Computed values

bare AlN(10-10), O atom (in ClMoO2; bonded to Mo) of reacted MoO2Cl2 (split into ClMoO2 (on Al and N) and Cl (on Al)), coverage 1.08 per nm² by r2SCAN ΔSCF on r2SCAN+rVV10 geometries (remark: not checked against measurements; other products may be lower) → core-level O 1s binding-energy shift (relative to O bonded to Mo in gaseous MoO2Cl2) -3.15 eV, initial-state part of the O 1s shift (relative to O bonded to Mo in gaseous MoO2Cl2) -1.44 eV, final-state (screening) part of the O 1s shift (relative to O bonded to Mo in gaseous MoO2Cl2) -1.71 eV
MoSi2 (molybdenum disilicide) [I4/mmm, No. 139], freestanding [110]-oriented nanowire, 0.95 nm in diameter,, 24 atoms per unit cell, composition Mo8Si16, T = 300 K, transport along the wire axis by r²SCAN (remark: not checked against measurements; partly reconstructed from the ideal cut; magnetic here, unlike the bulk, perhaps spuriously; functionals differ widely on its moments; another spin state competes; the k-mesh may miscount a channel) → ballistic conductance (Fermi level shifted by -0.2 eV) 2.46 G₀, ballistic conductance (Fermi level shifted by -0.1 eV) 3.25 G₀, ballistic conductance (Fermi level shifted by +0.1 eV) 4.16 G₀, ballistic conductance (Fermi level shifted by +0.2 eV) 3.57 G₀
gallium zinc oxide (amorphous, 1 Ga per 2 Zn), Ga atom (neighbours O at 1.79, 1.84 and 1.86 Å; H at 1.65 Å; nearest metal Zn at 2.98 Å; 1.65 Å from the defect) at an O vacancy holding one H (charge +1; as H on metal; the missing O was bonded to 2 Ga and 1 Zn; nearest metals Ga at 1.8 Å, Zn at 1.9 Å, Zn at 2.5 Å, Ga at 3.2 Å and Zn at 3.6 Å) by HSE06 on r2SCAN geometries (remark: such values missed their lab check; a learned potential made the glass; includes a lasting rearrangement of the glass) → quadrupole coupling C_Q of ⁷¹Ga -9.2 MHz, field-gradient asymmetry η 0.88
β-silicon nitride, nearest-neighbor C_{N}–O_{i} pair, charge +2, spin 1/2, on the N site with 3 Si at a mean 1.73 Å, about C1 symmetry, nucleus: O with 1 C at 1.38 Å and 2 Si at 1.78 to 1.81 Å, part of the defect, 1.38 Å from the atom with the most spin by r2SCAN on HSE06 geometries (remark: in a test radical the isotropic part was over 25% off the all-electron value) → isotropic ¹⁷O hyperfine coupling a -16.1 MHz, axial ¹⁷O hyperfine coupling b (A∥ = a + 2b) -9.06 MHz
Ti ad-cluster of 4 atoms on Cu(111), putative global minimum, unreacted with the surface by r2SCAN+rVV10 (remark: this method missed its lab check) → binding energy per atom against isolated adatoms (positive if bound) 0.47 eV, energy to detach one atom as an isolated adatom 0.57 eV, energy per atom relative to the bulk metal 1.00 eV, binding energy per atom against free atoms (positive if bound) 3.87 eV, energy to split into adsorbed clusters of 2 and 2 atoms 1.33 eV
single gas-phase pair of neutral Zr and Sb atoms, lowest electronic state found, unrestricted calculation by scalar-relativistic LDA (remark: unlike r2SCAN's) → net number of unpaired spins (0.35 Å apart) 1, net number of unpaired spins (1.8 Å apart) 1
underdense amorphous InGaZnO4 of density 4.75 g/cm³, O atom (bonded to 1 In, 1 Ga and 1 Zn at 1.91 to 2.05 Å), quenched structure 7, no defects by r2SCAN with semicore states (remark: such values missed their lab check; a learned potential made the glass) → quadrupole coupling C_Q of ¹⁷O 5.14 MHz
surface reaction SiI2_ads → SiI_ads + I_ads on CoSi(100), Co/Si termination by r2SCAN+rVV10//rev-vdW-DF2 (remark: not checked against measurements; the slab's lower magnetic state isn't used) → reaction energy (each species adsorbed separately) 0.06 eV
Σ7 (21-30) twin boundary in WC-type TaN by r2SCAN + Landauer transport (remark: this method missed its lab check on pure metals' clean boundaries; may include another fault beside the boundary; a lower structure may exist; sensitive to the cell, as the crystal has few channels) → specific resistance 355 fΩ m², mean electron reflection probability 92.5 %, Landauer conductance per area 0.002609 ×10¹⁵ S/m²
CH2NC(a) → CHNC(a) + H(a) on the Ni(111) facet by harmonic transition-state theory on r2SCAN+rVV10//rev-vdW-DF2 (remark: the same calculation in rev-vdW-DF2 missed its lab check on barriers) → log10 of the forward rate constant in s⁻¹ (200 °C) 8.1, log10 of the forward rate constant in s⁻¹ (300 °C) 8.7, log10 of the forward rate constant in s⁻¹ (400 °C) 9.2, log10 of the backward rate constant in s⁻¹ (300 °C, per site at unit coverages) 8.8
SiH(CH3)3 adsorbed on Mo(110) by rev-vdW-DF2 (remark: some starts fell apart, so it may be short-lived) → longest C-Si bond length within the adsorbate 1.89 Å, Si-H bond length within the adsorbate 1.50 Å
single Ru adatom at a square-microfacet (A-type) step on Ru(0001) with Sn occupying every third site along its edge by GGA-PBEsol (remark: the same calculation in r2SCAN+rVV10 missed its lab check on metal adatoms; the adatom is metastable, as it's lower once it enters or rearranges the surface; functionals disagree on its spin; the added element's arrangement is assumed) → adsorption energy at the step's foot, from the free atom (negative if bound) -7.368 eV
CH2C(CH2)NCHC on Ni-terminated δ-Ni2Si(100), axes b < a < c by optB88-vdW//rev-vdW-DF2 (remark: the same calculation in rev-vdW-DF2 missed its lab check; the surface itself rearranges) → formation energy (against CH4(g), NH3(g) and H2(g)) 6.14 eV
reaction LuOCl(g) + e⁻ → LuO(g) + Cl⁻(g) by r2SCAN-D4//ωB97X-D3(BJ) (remark: not checked against measurements) → thermochemical threshold energy at 0 K 0.93 eV
Zr–N bond breaking by HF2⁻(aq) in the Zr(OH)3-NHZr(OH)3 cluster model of an oxidized Zr nitride surface, 3 additional explicit water molecules, 1 M etchant, pathway in which the metal first binds the incoming group by PBE0-D3(BJ)/SMD//B3LYP-D4 (remark: this method missed its lab check; the change with temperature is unreliable; rough, as its top isn't a saddle; the metal has fewer neighbors than in many solids, so may react far more easily than its film; the metal may hold too few waters; ωB97M-V's barriers on metals are below measured ones; forms with a further bridge, which can be much lower, were left out) → log10 of the Eyring rate per bond in s⁻¹ (80 °C, 1 mol/L of etchant) 4.8
interstitial O in amorphous In-Ga-Zn-O with an In:Ga:Zn atomic ratio of 2:1:2, EF − E_CBM = 0, Δμ = 0 with respect to ½O2 by HSE (remark: a learned potential made the glass; not checked against measurements, and a related check on crystals missed) → standard deviation over sites of the formation energy (charge 0) 0.20 eV, standard deviation over sites of the formation energy (charge -2) 0.34 eV